When the neutral Al vacancy (V$_{Al}$) (site 3 of 3) in ordered Ga$_{0.5}$Al$_{1.5}$O$_{3}$ (R3, no. 146) (supercell size: 40 atoms, reference: pure elements) is calculated with PBE+D3(BJ) (remark: doubtful: it includes the strain energy of another functional's geometry), the formation energy E$_{f}$ is 12.39 eV. When the neutral Ag vacancy (V$_{Ag}$) in Ag$_{3}$Zn (Pm$\bar{3}$m, no. 221) (32-atom cell, Ag-rich growth conditions) is calculated with PBEsol, the formation energy E$_{f}$ is 0.81 eV.